bond scission of adsorbed CNH2 that gives CNH* and H* on ruthenium (0001) / RPBE//rev-vdW-DF2 (remark: not checked against measurements) / ΔE_rxn (species adsorbed separately) 0.20 eV
bond scission of adsorbed SiH2F that gives SiHF* and H* on molybdenum (110) / rev-vdW-DF2 (remark: not checked against measurements) / ΔE_rxn (species adsorbed separately) -0.38 eV